Calculated properties

r2SCAN run on BaCd4Al2 (I4/mmm) finished: heat of formation = -0.09 eV per atom
r2SCAN+rVV10 run on CdZn3Sb8O16 (C2) finished: heat of formation = -1.46 eV per atom
r2SCAN run on Os4Al4Ge3 (P-4c2) finished: heat of formation = -0.32 eV per atom
r2SCAN run on VOs3B4 (P-6m2) finished: heat of formation = -0.26 eV per atom